{"compound": "H_O in a-InGaSnZnO (In:Ga:Sn:Zn = 2:1:1:2)", "system": "mean over sites, Fermi level at the conduction band minimum, against ½O2 and ½H2", "method": "DFT (r2SCAN)", "remark": "a learned potential made the glass; not checked against measurements; some of its traps are shallow in r2SCAN, and may ionise in a larger cell; at some sites another trap is over 1 eV lower", "formation energy (charge -1) [eV]": 4.94}
{"compound": "Al(N(CH3)2)(EtCp) adsorbed on Al-terminated NiAl(100)", "method": "r²SCAN+rVV10//rev-vdW-DF2", "remark": "the same calculation in rev-vdW-DF2 missed its lab check; an adsorbate's ring lies on the surface, and has nearly left its metal", "formation energy (against Al(s), CH4(g), NH3(g) and H2(g)) [eV]": 6.49}